rock-salt lead selenide (Fm-3m), interstitial gold atom (Au(i)) | r2SCAN+rVV10 with HSE06 band edges (remark: a lower state may be missing; this method missed its lab check) | highest stable charge: 1 e | lowest stable charge: 0.00 e
cubic ordered Ga0.875Al0.125As (F-43m), lithium on the gallium site (Li(Ga)), site 24g of an ordered alloy, 4 As neighbours, ⟨d⟩ = 2.46 Å | HSE06 (remark: a further charge may be stable) | highest stable charge: 0.00 e | lowest stable charge: -2 e
rutile MgF2 (P42/mnm), Nb on Mg's site | HSE06 | highest stable charge: 3 e | lowest stable charge: 0.00 e
rhombohedral BaTiO3 (R3m), Sc on Ba's site | HSE06 (remark: a further charge may be stable; this method missed its lab check) | highest stable charge: 1 e | lowest stable charge: 0.00 e
CdI2-type hafnium disulfide, interstitial cobalt atom (Co(i)) | HSE06 (remark: a lower state may be missing; a further charge may be stable; this method missed its lab check) | highest stable charge: 2 e | lowest stable charge: 0.00 e
3R-MoS2 (R3m), Pb on Mo's site | DD-RSH-CAM | highest stable charge: 0.00 e | lowest stable charge: -2 e
zircon-type ZrSiO4, beryllium on the silicon site (Be(Si)) | DD-RSH-CAM | highest stable charge: 2 e | lowest stable charge: -2 e
InAl3As4 (P-43m), interstitial W, an ordered alloy | HSE06 (remark: a lower state may be missing; a charge may not be stable; this method missed its lab check) | highest stable charge: 3 e